Calculations on Zr dopant on the Hf site at the 180° (010) domain wall in orthorhombic Pca2_1 Hf0.5Zr0.5O2 (opposite sign of tetragonal distortion in the two domains, no polar-layer offset, local Pbca structure, cations layered along [001], defect of charge 0 at fractional coordinates (0, 0, 0) of the paraelectric parent, wall area 53 Å² per defect, oxygen crosses the cation plane as the wall moves) with r2SCAN on r2SCAN+rVV10 geometries (remark: not checked against measurements) yield a barrier for the wall to step through the defect (easier direction) of 0.775 eV, a barrier for the wall to step through the defect (harder direction) of 0.781 eV, a highest overall climb for the wall to pass the defect (easier direction) of 0.780 eV, a highest overall climb for the wall to pass the defect (harder direction) of 0.782 eV and a barrier for the same area of wall without the defect of 0.774 eV.